Simulation summary

r2SCAN predicts that Au13Si2 (space group No. 2) has a density of states at the Fermi level of 0.33 per eV per atom.

r2SCAN+rVV10 shifted to the HSE06 gap predicts that RbTlSnI4 (space group I4mm) has a refractive index at 589 nm (E ⊥ c) of 2.68 and a refractive index at 589 nm for light polarized along c of 2.56.

r2SCAN gives AlGaSr (space group No. 187) a hyperbolic spectral bandwidth Δ(ħω) of 0.00 eV and a mean ε2 over 800–2500 nm (interband only, no Drude term) of 18.

r2SCAN predicts that ZrGe (space group Pnma) has an absorption cross section per unit volume of a small sphere in water from 400 to 700 nm of 14 μm²/μm³ and an absorption cross section per unit volume of a small sphere in water from 700 to 1350 nm of 5.3 μm²/μm³.

r2SCAN gives Ni3Pr7 (space group No. 186) a mean Bader basin volume V_Bader of Pr of 28.4 Å^3 and a mean Bader basin volume V_Bader of Ni of 26.2 Å^3.

r2SCAN gives Rh2MoV (space group No. 65) an E_f of -0.28 eV per atom.

r2SCAN predicts that Cu4Ho3Si4 (space group No. 71) has an unscreened Drude plasma frequency ħω_p of 3.19 eV, a minimum principal-axis bare plasma energy ħω_p,min of 2.46 eV, an energy of the lowest plasmon mode of 16.17 eV, an αs (opaque sample) of 51 %, a luminous transmittance of a 10 nm thick film of 26 % and a hyperbolic spectral bandwidth Δ(ħω) of 0.00 eV.

HSE06 predicts that AuCeFrS3 (space group No. 63) has a theoretical smallest direct band-gap energy Eg,dir of 1.88 eV, a theoretical band gap with SOC of 1.56 eV and a theoretical smallest same-k valence-to-conduction gap with SOC of 1.69 eV.

r2SCAN+rVV10 gives InPS4 (space group P-42c) an energy above the convex hull of 59 meV/atom, an atomization energy per atom of 3.52 eV per atom and a ρ of 2.92 g/cm3. When InPS4 (tetragonal, I-4) is measured, the density is 3.177 g/cm³ (calculated from X-ray cell).

r2SCAN+rVV10 gives C8H8OS (space group No. 14) a S quadrupolar coupling constant CQ (absolute value) of 31.1 MHz and a highest-frequency S NQR line of 17.9 MHz.

r2SCAN+rVV10 predicts that AmAl2Se4 (space group No. 66) has an electron band mass of 0.59 mₑ.

r2SCAN gives W2NiB2 (space group Immm) a CIE L* of 78, a CIELAB red-green coordinate a* of -2, a CIE 1976 b* coordinate of 4 and a C* of 5.

r2SCAN+rVV10 predicts that C8H16N4O5 (space group No. 4) has a mean Bader effective charge QB of C of 0.73 e, a mean Bader effective charge QB of H of 0.35 e, a mean Bader effective charge QB of O of -1.27 e and a mean Bader effective charge QB of N of -1.29 e.

r2SCAN+U+rVV10 gives VMn3Cl8 (space group No. 166) a magnetic moment per atom of 0.00 μ_B/atom.

r2SCAN+SOC predicts that ThTl4Se4 (space group No. 12) has a spin splitting of the valence band of 0.00 meV, a coefficient α of the SOC-induced valence-band spin splitting of 0.00 eV Å, a conduction-electron spin splitting of 0.00 meV and a linear spin-splitting coefficient of the conduction band of 0.00 eV Å.

r2SCAN predicts that CaIr2AlSi (space group P4/nmm) has a mean ε2 over 800–2500 nm (interband only, no Drude term) of 32.

r2SCAN predicts that recoil-free γ-ray resonance absorption by tin-119 in SnCaSr (space group No. 11) has a site-averaged isomer shift δIS (CaSnO3 or SnO2 reference) of 1.79 mm/s.

r2SCAN+U predicts that CrKF6 (space group No. 148) has a magnetization of 0.11 T.

r2SCAN+rVV10 gives PtBi4 (space group C2/c) an imaginary dielectric function ε2 (interband only) at 0.5 eV of 57, an imaginary dielectric function ε2 (interband only) at 0.75 eV of 44, an imaginary dielectric function ε2 (interband only) at 1 eV of 40, an imaginary dielectric function ε2 (interband only) at 1.25 eV of 40, an imaginary dielectric function ε2 (interband only) at 1.5 eV of 34 and an imaginary dielectric function ε2 (interband only) at 2 eV of 25.

r2SCAN+rVV10 gives ZnCaPBr (space group No. 166) a Zn 3d PDOS per atom integrated over occupied states of 10, a barycentre of the filled part of the Zn 3d band referenced to the valence band edge Ev of -7.02 eV, a P 3p PDOS per atom integrated over occupied states of 4.8, a barycentre of the filled part of the P 3p band referenced to the valence band edge Ev of -2.50 eV, a Br 4p PDOS per atom integrated over occupied states of 5.7 and a barycentre of the filled part of the Br 4p band referenced to the valence band edge Ev of -3.21 eV.

HSE06 gives BiLa5S4 (space group No. 12) a theoretical energy band gap of 0.00 eV.

r2SCAN+SOC predicts that YKP2O7 (space group No. 14) has a bandgap (r2SCAN, SOC included) of 5.83 eV.

r2SCAN+rVV10 predicts that CrMn2S6 (space group No. 12) (remark: metallic, and in good metals electrons carry most of the heat) has a ratio of bulk modulus to shear modulus of 2.36, a vl of 4.31 km s⁻¹, a speed of sound (transverse waves) of 2.24 km s⁻¹, an average elastic wave velocity vm of 2.51 km s⁻¹, a Debye temperature TD of 284 K and a κph,min of 0.71 W/(m·K).

r2SCAN+rVV10 predicts that C28H34CuN4O6 (space group No. 2) has a stiffness coefficient c11 of 16.7 GPa, a stiffness coefficient c12 of 12.2 GPa, a stiffness coefficient c13 of 9.3 GPa, a stiffness coefficient c22 of 19.0 GPa, a stiffness coefficient c23 of 16.3 GPa and a stiffness coefficient c33 of 49.6 GPa.